Relaxed structures from a DFT study of these cases:
- interstitial F in Ta2C (P-3m1)
- a neutral C vacancy in Ta2C (P-3m1)
- F trapped at a vacancy of C in Ta2C (P-3m1)
- a neutral Ta vacancy in Ta2C (P-3m1)
- F trapped at a vacancy of Ta in Ta2C (P-3m1)
- F migration by the interstitial mechanism in Ta2C (P-3m1)

They can include metastable forms, forms that only their symmetry keeps from distorting, and reference structures, such as a clean host or a free molecule. Many lattices were held, and may come from another functional. Learned potentials proposed many of the starting structures, and made any amorphous part.

A supercell (36 C, 1 F and 72 Ta atoms), relaxed in r2SCAN:
109
Lattice="9.3399 5.3924 -4.946 0 -10.7847 -4.946 -9.3399 5.3924 -4.946" pbc="T T T"
Ta 1.556 -1.065 -13.637
Ta -1.547 -0.894 -13.598
Ta -0.142 1.879 -13.637
F 1.559 0.897 -12.935
Ta -3.096 -1.787 -11.155
Ta 0.004 -1.797 -11.137
Ta 3.109 -1.797 -11.137
Ta -1.554 0.902 -11.137
Ta -0.002 3.591 -11.137
Ta 1.555 0.898 -10.949
C 0.001 -5.393 -9.89
C 3.112 -5.393 -9.89
C -4.614 -2.664 -9.943
C -1.544 -2.695 -9.895
C 1.556 -2.698 -9.883
C 4.657 -2.695 -9.895
C -3.106 0.01 -9.895
C -4.67 2.697 -9.89
C -1.559 2.697 -9.883
C 4.671 2.696 -9.883
C -3.114 5.391 -9.89
C -0.005 5.38 -9.895
C -0.006 -0.003 -9.831
C 3.118 -0.004 -9.832
C 1.556 2.702 -9.831
Ta -4.681 -6.286 -8.652
Ta -6.083 -3.512 -8.691
Ta -7.784 -0.911 -8.652
Ta -1.56 -6.29 -8.641
Ta 1.556 -6.291 -8.637
Ta 4.673 -6.291 -8.641
Ta -3.089 -3.592 -8.644
Ta 0.001 -3.6 -8.636
Ta 3.112 -3.601 -8.636
Ta 6.202 -3.592 -8.644
Ta -4.655 -0.88 -8.644
Ta -1.554 -0.897 -8.629
Ta 1.556 -0.919 -8.598
Ta 4.666 -0.897 -8.629
Ta 7.768 -0.88 -8.643
Ta -6.228 1.794 -8.641
Ta -3.118 1.8 -8.636
Ta -0.018 1.807 -8.598
Ta 3.13 1.807 -8.598
Ta 6.23 1.8 -8.636
Ta -4.67 4.493 -8.637
Ta -1.562 4.495 -8.636
Ta 1.556 4.489 -8.629
Ta 4.674 4.495 -8.636
Ta -3.112 7.191 -8.641
Ta -0.01 7.166 -8.644
Ta 3.122 7.166 -8.644
Ta -3.13 -7.181 -6.208
Ta -0.005 -7.177 -6.214
Ta 3.118 -7.176 -6.214
Ta -4.673 -4.491 -6.191
Ta -1.56 -4.487 -6.204
Ta 1.556 -4.489 -6.199
Ta 4.673 -4.487 -6.204
Ta -6.226 -1.802 -6.191
Ta -3.114 -1.798 -6.197
Ta -0.003 -1.799 -6.191
Ta 3.115 -1.799 -6.191
Ta 6.226 -1.798 -6.197
Ta -7.784 0.878 -6.208
Ta -4.666 0.891 -6.204
Ta -1.559 0.897 -6.191
Ta 1.556 0.898 -6.181
Ta 4.671 0.897 -6.191
Ta 7.778 0.891 -6.204
Ta -6.217 3.583 -6.214
Ta -3.109 3.592 -6.199
Ta 0 3.597 -6.19
Ta 3.112 3.597 -6.191
Ta 6.222 3.592 -6.199
Ta -4.656 6.287 -6.214
Ta -1.549 6.29 -6.204
Ta 1.556 6.291 -6.197
Ta 4.662 6.29 -6.204
C -1.612 -8.058 -4.996
C 1.557 -8.094 -4.954
C -0.004 -5.389 -4.952
C 3.117 -5.388 -4.952
C -7.784 2.631 -4.997
C -4.668 2.69 -4.952
C 7.781 2.69 -4.952
C -6.23 5.393 -4.954
C -3.108 5.393 -4.952
C 6.221 5.393 -4.952
C -3.121 -5.383 -4.949
C -1.558 -2.696 -4.944
C 1.556 -2.696 -4.943
C -6.223 -0.013 -4.949
C -3.113 -0.002 -4.944
C -0.002 -0.001 -4.939
C 3.114 -0.001 -4.939
C -1.557 2.695 -4.942
C 1.556 2.697 -4.939
C 4.669 2.695 -4.943
Ta 0 -3.599 -3.695
Ta -1.558 -0.9 -3.691
Ta 1.556 -0.902 -3.691
Ta -3.116 1.799 -3.695
Ta -0.003 1.798 -3.691
Ta 3.115 1.798 -3.691
Ta -0.01 -1.809 -1.268
Ta -1.571 0.895 -1.268
Ta 1.558 0.898 -1.253
C 0.004 0.001 -0.009

A supercell (35 C, 1 F and 72 Ta atoms), relaxed in r2SCAN:
108
Lattice="9.3399 5.3924 -4.946 0 -10.7847 -4.946 -9.3399 5.3924 -4.946" pbc="T T T"
Ta -1.662 -0.959 -13.497
Ta 1.659 -0.959 -13.497
Ta -0.001 1.917 -13.497
Ta -3.114 -1.798 -11.144
Ta -0.001 -1.795 -11.135
Ta 3.112 -1.798 -11.144
Ta -1.556 0.897 -11.134
Ta 1.553 0.897 -11.134
Ta -0.001 3.594 -11.144
F 9.338 -5.392 -9.89
C -4.669 -2.695 -9.887
C -1.558 -2.696 -9.886
C 1.555 -2.696 -9.886
C 4.666 -2.695 -9.887
C -3.114 0 -9.886
C -0.001 0 -9.883
C 3.112 0 -9.886
C -1.558 2.695 -9.886
C 1.555 2.695 -9.886
C -0.001 5.39 -9.887
Ta -6.237 -3.601 -8.654
Ta 6.234 -3.6 -8.654
Ta -0.001 7.2 -8.654
Ta -4.656 -6.291 -8.647
Ta -1.558 -6.295 -8.643
Ta 1.555 -6.295 -8.643
Ta 4.653 -6.291 -8.647
Ta -3.114 -3.596 -8.636
Ta -0.001 -3.6 -8.635
Ta 3.112 -3.596 -8.636
Ta -7.777 -0.886 -8.647
Ta -4.671 -0.899 -8.636
Ta -1.559 -0.899 -8.636
Ta 1.556 -0.899 -8.636
Ta 4.669 -0.898 -8.636
Ta 7.774 -0.886 -8.646
Ta -6.231 1.799 -8.643
Ta -3.118 1.799 -8.635
Ta -0.001 1.798 -8.635
Ta 3.116 1.799 -8.635
Ta 6.228 1.799 -8.643
Ta -4.674 4.495 -8.643
Ta -1.559 4.493 -8.636
Ta 1.556 4.493 -8.636
Ta 4.672 4.494 -8.643
Ta -3.122 7.176 -8.647
Ta 3.12 7.176 -8.647
Ta -3.122 -7.177 -6.194
Ta -0.001 -7.201 -6.186
Ta 3.12 -7.177 -6.194
Ta -4.674 -4.496 -6.198
Ta -1.558 -4.494 -6.205
Ta 1.556 -4.494 -6.205
Ta 4.672 -4.495 -6.198
Ta -6.231 -1.8 -6.198
Ta -3.118 -1.8 -6.206
Ta -0.001 -1.799 -6.205
Ta 3.116 -1.8 -6.206
Ta 6.228 -1.8 -6.198
Ta -7.777 0.885 -6.194
Ta -4.671 0.898 -6.205
Ta -1.559 0.899 -6.205
Ta 1.556 0.899 -6.205
Ta 4.669 0.898 -6.205
Ta 7.774 0.885 -6.194
Ta -6.236 3.599 -6.186
Ta -3.114 3.595 -6.205
Ta -0.001 3.599 -6.206
Ta 3.112 3.595 -6.205
Ta 6.235 3.6 -6.186
Ta -4.656 6.29 -6.194
Ta -1.558 6.294 -6.198
Ta 1.555 6.294 -6.198
Ta 4.654 6.291 -6.194
C -0.001 -5.39 -4.953
C -1.558 -2.696 -4.954
C 1.555 -2.696 -4.954
C -3.114 -0.001 -4.954
C -0.001 0 -4.957
C 3.112 -0.001 -4.954
C -4.669 2.694 -4.953
C -1.557 2.695 -4.954
C 1.555 2.695 -4.954
C 4.666 2.694 -4.953
C -1.552 -8.098 -4.947
C 1.551 -8.099 -4.947
C -3.121 -5.381 -4.947
C 3.119 -5.382 -4.947
C -4.671 -2.697 -4.947
C 4.669 -2.697 -4.947
C -6.221 -0.012 -4.947
C 6.219 -0.012 -4.947
C -7.79 2.705 -4.947
C 7.788 2.706 -4.947
C -6.239 5.392 -4.947
C -3.101 5.392 -4.947
C -0.001 5.392 -4.947
C 3.099 5.392 -4.947
C 6.236 5.392 -4.947
Ta -0.001 -3.595 -3.696
Ta -1.556 -0.898 -3.705
Ta 1.553 -0.898 -3.706
Ta -3.114 1.797 -3.696
Ta -0.001 1.795 -3.706
Ta 3.111 1.796 -3.696
Ta -0.001 -1.917 -1.343
Ta -1.661 0.958 -1.343
Ta 1.659 0.958 -1.343

A supercell (36 C, 1 F and 71 Ta atoms), relaxed in r2SCAN:
108
Lattice="9.3399 5.3924 -4.946 0 -10.7847 -4.946 -9.3399 5.3924 -4.946" pbc="T T T"
Ta 1.556 -0.847 -13.646
Ta 0.045 1.771 -13.646
Ta -1.581 -0.913 -13.547
Ta 0.003 -1.794 -11.154
Ta 3.11 -1.794 -11.155
Ta -1.553 0.9 -11.155
Ta 0.001 3.59 -11.155
Ta -3.119 -1.8 -11.138
Ta 1.556 0.899 -11.145
C -3.114 -5.39 -9.891
C -0.005 -5.388 -9.892
C 3.117 -5.388 -9.892
C 6.227 -5.39 -9.891
C -4.682 -2.703 -9.899
C -1.561 -2.695 -9.893
C 1.556 -2.696 -9.891
C 4.673 -2.694 -9.893
C -6.225 -0.002 -9.891
C -3.114 -0.004 -9.893
C 0.001 0.001 -9.895
C 3.111 0.001 -9.895
C -4.669 2.69 -9.892
C -1.557 2.696 -9.891
C 1.556 2.694 -9.895
C 4.669 2.696 -9.891
C -3.108 5.394 -9.892
C 0.003 5.394 -9.893
C -1.554 8.087 -9.891
Ta -6.272 -3.622 -8.7
Ta -4.646 -6.305 -8.601
Ta -1.556 -6.281 -8.637
Ta 1.557 -6.298 -8.629
Ta 4.669 -6.281 -8.637
Ta -3.131 -3.592 -8.636
Ta -0.005 -3.592 -8.638
Ta 3.117 -3.592 -8.639
Ta 6.243 -3.592 -8.637
Ta -7.784 -0.871 -8.601
Ta -4.676 -0.916 -8.636
Ta -1.556 -0.898 -8.64
Ta 1.556 -0.9 -8.639
Ta 4.668 -0.898 -8.64
Ta 7.789 -0.916 -8.637
Ta -6.218 1.793 -8.637
Ta -3.114 1.792 -8.639
Ta -0.002 1.798 -8.639
Ta 3.114 1.798 -8.639
Ta 6.226 1.792 -8.639
Ta -4.676 4.497 -8.629
Ta -1.553 4.496 -8.639
Ta 1.556 4.492 -8.64
Ta 4.665 4.496 -8.638
Ta -3.105 7.184 -8.637
Ta 0.011 7.203 -8.636
Ta 3.102 7.203 -8.636
Ta -3.109 -7.193 -6.192
Ta 0.026 -7.191 -6.181
Ta 3.087 -7.191 -6.181
Ta -4.675 -4.493 -6.208
Ta -1.56 -4.494 -6.204
Ta 1.556 -4.482 -6.201
Ta 4.672 -4.494 -6.204
Ta -6.228 -1.802 -6.208
Ta -3.113 -1.797 -6.194
Ta -0.003 -1.795 -6.195
Ta 3.115 -1.795 -6.195
Ta 6.225 -1.797 -6.194
Ta -7.784 0.904 -6.192
Ta -4.672 0.896 -6.204
Ta -1.556 0.895 -6.195
Ta 1.556 0.899 -6.199
Ta 4.669 0.895 -6.195
Ta 7.785 0.896 -6.204
Ta -6.215 3.617 -6.181
Ta -3.104 3.589 -6.201
Ta 0.003 3.596 -6.195
Ta 3.11 3.596 -6.195
Ta 6.216 3.589 -6.201
Ta -4.684 6.269 -6.181
Ta -1.556 6.294 -6.204
Ta 1.556 6.29 -6.194
Ta 4.669 6.294 -6.204
C -1.546 -8.095 -4.954
C 1.556 -8.041 -4.952
C 1.556 -2.715 -4.953
C -7.784 2.709 -4.954
C -1.573 2.705 -4.954
C 4.686 2.705 -4.953
C -6.185 5.367 -4.952
C 9.297 5.368 -4.952
C -3.114 -5.396 -4.947
C -0.003 -5.395 -4.945
C -1.558 -2.702 -4.946
C -6.23 0.002 -4.947
C -3.119 0.001 -4.946
C 0.006 0.003 -4.934
C 3.106 0.003 -4.934
C -4.673 2.695 -4.945
C 1.556 2.689 -4.935
Ta -0.01 -3.599 -3.691
Ta 1.557 -0.958 -3.705
Ta -1.551 -0.896 -3.682
Ta -3.122 1.792 -3.691
Ta -0.051 1.827 -3.704
Ta 3.165 1.827 -3.704
F 1.557 0.898 -2.555
Ta -0.013 -1.775 -1.235
Ta -1.544 0.876 -1.235
